Task: estimate the HISS result for Cl on O's site in amorphous InGaZnO4 of low density (5.24 g/cm³) (at an O site originally bonded to Ga at 1.81 Å, Ga at 1.86 Å, Zn at 2.00 Å) (remark: a learned potential made the glass; not checked against measurements; one site in one model).
Answer: ΔE for filling V_O with ½Cl₂ (q = 0 → +1, E_F = E_CBM, negative if favorable) -1.71 eV and ΔE for filling V_O with ½Cl₂ (q = +2 → +1, E_F = E_CBM, negative if favorable) -3.43 eV